First-principles data

Ba6Co5O15 (space group P1) / r2SCAN+U / magnetisation 0.095 T